Simulation summary

Compound; Symmetry; Method; Result
NaSH; P2_1/m; GW (G0W0@r2SCAN); theoretical band gap 5.8 eV
Fe8Si; C2/m; r²SCAN; "density 7.59 g/cm³; energy above competing phases -1 meV/atom; cohesive energy 4.78 eV/atom; states at Fermi level 0.41 per eV per atom"